DFT results

When polar Pca2₁ ZrO2 containing Gd on 12.5% of cation sites together with compensating O-site vacancies on 3.12% of O sites (fully relaxed, single Zr28Gd4O62 SQS) is calculated with r²SCAN+rVV10 (remark: a more distorted form of the stress-free polar phase is lower), the average low-frequency dielectric constant at constant strain is 26.7, the εaa(0) at fixed strain, a being the long axis is 20.8, the ε22(0), electronic plus ionic, at fixed strain is 26.1 and the κ along the polar axis c (static, fixed strain) is 33.1.
When an ordered monolayer of the thiol C10H5F17S (R-SH → RS* + ½ H2, R = 1H,1H,2H,2H-perfluorodecyl) on unmodified molybdenum (110) (Γ = 2.38 molecules nm⁻², 1/cell) is calculated with r²SCAN+rVV10 on rev-vdW-DF2 geometries (remark: this kind of calculation missed its lab check; such changes were mostly too negative), the Φ_coated − Φ_uncoated is -0.08 eV.
When an O atom (bonded to 1 In and 2 Ga at 1.86 to 2.16 Å) in amorphous InGaZnO4 of low density (4.75 g/cm³) (defect-free, quenched sample 2) is calculated with LAK on r²SCAN geometries (remark: such values missed their lab check; a learned potential made the glass), the electric quadrupole coupling constant C_Q of the O-17 nucleus is 4.63 MHz.
When a Ga atom (neighbours O at 1.82, 1.86, 1.99 and 2.03 Å; nearest metal Ga at 2.81 Å; 1.82 Å from the defect) at an O vacancy (charge +1; the missing O was bonded to 3 Ga; nearest metals Ga at 1.6 Å, Ga at 1.8 Å, Ga at 2.1 Å, Ga at 3.2 Å and Ga at 3.9 Å) in amorphous oxide of In and Ga in the atomic ratio 1:5 is calculated with DFT (r2SCAN) (remark: not checked against measurements; a learned potential made the glass; this method's Ga and In couplings were 30 to 70% too small in two measured radicals; the isotropic part lacks core polarization; this form is never the stable one in HSE06), the isotropic average Tr(A)/3 of the ⁶⁹Ga hyperfine tensor is 634 MHz, the smallest-magnitude principal component of the ⁶⁹Ga HFC tensor is 596 MHz, the intermediate-magnitude ⁶⁹Ga A-tensor principal component is 597 MHz and the principal ⁶⁹Ga HFCC (largest in magnitude) is 709 MHz.
We ran rev-vdW-DF2 on r²SCAN+rVV10 geometries on single Na atom on freestanding 1T-SnS2 monolayer with one S vacancy in the top S layer (remark: not checked against measurements; a trap on the path costs more to leave) and found that its crossing barrier from the upper face to the lower face, with the landed adatom as initial state is 1.34 eV and its penetration barrier from below, relative to the landing site is 1.81 eV.
We ran rev-vdW-DF2 on atomic nitrogen adsorbed on iridium (111) with CH preadsorbed at 7.8 per nm² (1.03 nm² of surface per periodic cell) (remark: this method missed its lab check on clean surfaces) and found that its formation energy ΔEf with respect to gaseous NH3 and H2 is 1.21 eV and its adsorption energy difference from the bare surface (positive if weaker) is 0.72 eV.
When a freestanding 0.8 nm thick membrane with (100) surface orientation, made of CuAl2 (copper dialuminide) (I4/mcm, No. 140) (8 atomic layers, Al termination on both faces, as-cut d12 = 1.09 Å to the subsurface Al layer, ordered F overlayer on the top face, coverage 3.5 atoms nm⁻², T = 300 K, I ∥ [010]) is calculated with RPBE on rescaled r²SCAN geometries (remark: not checked against measurements), the ballistic conductance per unit width G/W is 8.20 G₀/nm, the ballistic conductance per unit cross-sectional area is 0.779 ×10¹⁵ S/m², the ballistic conductance per unit area relative to bulk is 0.826, the (σ/τ)/(σ/τ)_bulk at equal constant τ is 0.687 and the G_bal/G_bal,clean along the same crystal direction is 1.06.
When the H–Kr pair (neutral atoms, isolated) (lowest potential curve found, separated-atom asymptote set to zero) is calculated with scalar-relativistic ωB97M-V (remark: not checked against measurements), the V(r = 2 Å) is 0.565 eV, the V(r = 2.2 Å) is 0.344 eV, the V(r = 2.4 Å) is 0.212 eV and the V(r = 2.6 Å) is 0.132 eV.
When the surface reaction TiF2(ads) + H(ads) → TiF(ads) + HF(ads) on N/Ti-terminated TiN(100) is calculated with harmonic transition-state theory on rev-vdW-DF2 (remark: this method missed its lab check on barriers; freeing the products takes more than this barrier; a reactant or product has no intact minimum), the log10 k_fwd (s⁻¹ per site, unit coverages) at 200 °C is -13.3, the log10 k_fwd (s⁻¹ per site, unit coverages) at 300 °C is -8.6 and the log10 k_fwd (s⁻¹ per site, unit coverages) at 400 °C is -5.4.
When the reaction O-H* + Si2Cl6 → O-Si(SiCl3)Cl2* + HCl at a full inhibitor layer of (dimethylamino)trimethylsilane (bound by SiMe3(NMe2) + H* → SiC3H9* + C2H7N; 0.7 per nm²) on methylated amorphous SiO2 as a model for SiOCH, with 2.8 Si–CH3 nm⁻² and 1.4 OH nm⁻² (cell footprint 1.45 nm²) is calculated with r²SCAN+rVV10 (remark: not checked against measurements; one patch of a glass that a learned potential made; the slab may have a lower form), the apparent activation energy relative to the separated reactants is 0.89 eV, the activation energy from the adsorbed state is 1.40 eV, the ΔETS, inhibited minus uninhibited surface, each at its best site is 0.60 eV, the final-state energy with products adsorbed, relative to reactants at infinite separation is -0.31 eV and the energy of the separated products relative to the separated reactants is 0.04 eV.
We ran PBE0-D3(BJ)/SMD//B3LYP-D4 on Ga–O bond scission in Ga(OH)2(H2O)–OZn(OH)(H2O)2 (cluster model of In-, Ga-, Zn- or Sn-based oxides like IGZO or ITO) by HCl in water (extra explicit H2O: 3, etchant: 1 mol/L, preassociated, pathway: metal binds incoming ligand first) (remark: this method missed its lab check; the change with temperature is unreliable; the metal has fewer neighbors than in many solids, so may react far more easily than its film; the metal may hold too few waters; ωB97M-V's barriers on metals are below measured ones; forms with a further bridge, which can be much lower, were left out) and found that its log10 of the reaction rate per bond in 1/s from the Eyring equation at 80 °C with the preassociated etchant complex at 1 M is 6.7.
When monoclinic (P21/c) Hf0.5Zr0.5O2 with Sn on 12.5% of the cation sites (stress-free, one quasi-random Hf14Zr14Sn4O64 cell) is calculated with HSE06 on r²SCAN+rVV10 geometries (remark: not checked against measurements), the relative energy (polar Pca2_1 phase = 0) is -55.1 meV per formula unit.